First-principles data

compound & case & method & remark & result \\
\hline
amorphous HfO2 with 6.7 OH per nm² & H2O adsorbed on a full inhibitor layer of methanethiol (bound by MeSH + OH* → CH3S* + H2O; 3.3 per nm²), 1.19 nm² cell & r2SCAN+rVV10 & one patch of a glass that a learned potential made & nearest-neighbor distance from the molecule's O to surface Hf 2.31 angstrom; nearest-neighbor distance from the molecule's H to surface S 2.11 angstrom; percentage elongation of the most stretched O-H bond of the adsorbate 4 %; Bader net charge of the adsorbate -0.04 e \\
clean (100) surface of TiN & reaction [C5H7O2]* + Mo(cht)(CO)3 → [C5H7O2]Mo(cht)(CO)2* + CO (Mo(cht)(CO)3 = tricarbonyl(cycloheptatriene)molybdenum) at a full inhibitor layer of acetylacetone (enol) (bound by Hacac → C5H7O2* + ½ H2; 3.4 per nm²), less one molecule per cell,, 1.78 nm² cell, gas at 10 Pa & transition-state theory on rev-vdW-DF2//r2SCAN+rVV10 & not checked against measurements; a spectator ligand has slipped on or left its metal; with estimated vibrations & log10 of the rate constant from the adsorbed state in s⁻¹ at 250 °C -3.5 \\
bare amorphous Al₂O₃ substrate & tricarbonyl(trimethylenemethane)ruthenium adsorbed, 1.11 nm² cell, gas at 10 Pa & transition-state theory on ωB97M-V//r2SCAN+rVV10 & not checked against measurements; one patch of a glass that a learned potential made; the adsorbed molecule has a nearly broken bond & log10 of the equilibrium site occupancy (fraction of sites) by the intact molecule at 250 °C, neglecting reactions -1.8 \\
amorphous RuO₂ film on Ru(0001) bearing 3.8 OH/nm² (model of the native oxide on Ru) & reaction Ru(chd)(CO)3 → C9H7O3Ru* + H* (by C-H scission; Ru(chd)(CO)3 = tricarbonyl(1,3-cyclohexadiene)ruthenium), 1.57 nm² cell & rev-vdW-DF2//r2SCAN+rVV10 & r2SCAN+rVV10 missed its lab check on barriers; a lower, reacted state exists; its electronic state is in doubt; one patch of a glass that a learned potential made & activation barrier from the adsorbed state 1.06 eV \\
clean W(110) & reaction SiH3(NSi2H6) → SiH3(NSi2H6)* (between the inhibitors) at a full inhibitor layer of aniline (bound by aniline → C6H6N* + ½ H2; 2.7 per nm²), 1.48 nm² cell & rev-vdW-DF2//r2SCAN+rVV10 & not checked against measurements; the inhibitors move aside, over an unknown barrier; the top may be a constrained point on the way into the layer & apparent barrier (transition state vs. separated reactants) -0.29 eV; activation barrier from the adsorbed state 0.32 eV \\
bare Ru(0001) & reaction C8H18O3P* + H2O → OctPO3H2 + OH* at a full inhibitor layer of octylphosphonic acid (bound by OctPO3H2 → PC8H18O3* + ½ H2; 5.7 per nm²), 1.57 nm² cell & RPBE//r2SCAN+rVV10 & r2SCAN+rVV10 missed its lab check on layers' densities and losses; other bonds change too & energy of the separated products relative to the separated reactants -1.99 eV \\
clean Cu(111) & reaction [C4H9S]* + Ru(acac)2(CO)2 → acac* + [C4H9S]Ru(acac)(CO)2 (Ru(acac)2(CO)2 = bis(acetylacetonato)dicarbonylruthenium) at a full inhibitor layer of butanethiol (bound by BuSH → C4H9S* + ½ H2; 6.1 per nm²), less one molecule per cell,, 1.48 nm² cell & rev-vdW-DF2//r2SCAN+rVV10 & not checked against measurements; a lower path may exist; a surface atom is drawn up, over an unknown barrier; an inhibitor lifts off the surface, over an unknown barrier; from a constrained structure, not a true saddle & apparent barrier (transition state vs. separated reactants) 3.78 eV; activation barrier from the adsorbed state 4.57 eV \\
amorphous SiO2 with 4.1 OH per nm² & reaction Ru(PhEt)(Et-chd) → Ru(PhEt)* + Et-chd (Ru(PhEt)(Et-chd) = (1-ethyl-1,4-cyclohexadiene)(ethylbenzene)ruthenium) at a full inhibitor layer of trimethoxy(propyl)silane (bound by Si(nPr)(OMe)3 + H* → SiC5H13O2* + CH4O; 2.8 per nm²), 1.45 nm² cell, gas at 10 Pa & transition-state theory on r2SCAN+rVV10 & not checked against measurements; from a constrained structure, not a true saddle; one patch of a glass that a learned potential made; the slab has a lower form; with estimated vibrations & log10 of the rate constant from the adsorbed state in s⁻¹ at 250 °C -44.8 \\
amorphous MoO3 with 4.1 OH per nm² (a model of molybdenum's native oxide) & reaction [C5H4N]H* + HfCl4 → [C5H4N]HfCl3* + HCl at a full inhibitor layer of pyridine (bound by pyridine → C5H4N* + H*; 2.0 per nm²), 1.46 nm² cell, gas at 10 Pa & transition-state theory on HSE06-D3(BJ)//r2SCAN+rVV10 & not checked against measurements; a structure isn't fully relaxed; from a constrained structure, not a true saddle; its electronic state is in doubt; one patch of a glass that a learned potential made; with estimated vibrations & log10 of the net rate per site in s⁻¹ at 150 °C, for this reaction in the absence of competing ones -21.2; log10 of the net rate per site in s⁻¹ at 250 °C, for this reaction in the absence of competing ones -14.6; log10 of the net rate per site in s⁻¹ at 350 °C, for this reaction in the absence of competing ones -10.1 \\
clean Mo(110) & reaction [C6H17N2Si]* + Ru(tmm)(CO)3 → [C6H17N2Si]Ru(tmm)(CO)2* + CO (Ru(tmm)(CO)3 = tricarbonyl(trimethylenemethane)ruthenium) at a full inhibitor layer of bis(dimethylamino)dimethylsilane (bound by SiMe2(NMe2)2 → SiC6H17N2* + ½ H2; 2.0 per nm²), 1.54 nm² cell, gas at 10 Pa & transition-state theory on r2SCAN+rVV10 & not checked against measurements; an upper limit; from a constrained structure, not a true saddle; the final products' energy is unknown; the true top may be higher; with estimated vibrations & log10 of the net rate per site in s⁻¹ at 150 °C, for this reaction in the absence of competing ones -19.3; log10 of the net rate per site in s⁻¹ at 250 °C, for this reaction in the absence of competing ones -16.2; log10 of the net rate per site in s⁻¹ at 350 °C, for this reaction in the absence of competing ones -14.0 \\